At the ωB97M-V/SMD//B3LYP-D4 with no outer waters level, the aqueous ligand substitution [WO2(C2HO4)(C2O4)(H2O)]⁻ + C2H2O4 → [WO(C2HO4)(C2O4)2(H2O)]⁻ + H2O (ligand, in any protonation state: oxalate) (remark: not checked against measurements, and ωB97M-V/SMD's mean absolute error on binding constants is 9.3 log units) shows a log10 of the equilibrium constant at 25 °C of -3.1 and a standard Gibbs energy of reaction at 25 °C of 17.6 kJ/mol.
According to r2SCAN+rVV10, the band of the symmetric N-H stretch of weakly hydrogen-bonded NH2 bonded to Hf and Si (2 modes per cell) at the reacting site after the step N-HfCl3* + N2H4 → N-HfCl2(NHNH2)* + HCl (earlier: HfCl4 binds at N-H and loses Cl as HCl) on β-Si3N4(0001) surface terminated with 6.0 NH2 and 6.0 NH per nm² (1.5 nm² per periodic cell) (remark: such values missed their lab check in r2SCAN+rVV10; the product may have lower forms) has a harmonic wavenumber (intensity-weighted mean) of 3442 cm-1 and a harmonic wavenumber with D in place of H of 2492 cm-1.
At the r2SCAN+rVV10//rev-vdW-DF2 level, the reaction Rh(EtCp)(chd)* → Rh(cyclo[CH2CHCHCHCHCH])(EtCp)* + H* on Rh(211) (chd: 1,3-cyclohexadiene) (remark: the same calculation in rev-vdW-DF2 missed its lab check; an adsorbate's ring lies on the surface, and has nearly left its metal; the slab's lower magnetic state isn't used; further bonds break past the saddle) shows an activation barrier from the adsorbed reactant of 0.56 eV.
At the CCSD(T)//ωB97X-D3(BJ) level, the gas-phase dissociative ionization e⁻ + VCl3(SMe) → VCl2(SMe) + Cl⁺ + 2 e⁻ (remark: not checked against measurements; some of this molecule's thresholds have a large triples correction) shows a thermochemical threshold energy at 0 K of 16.48 eV.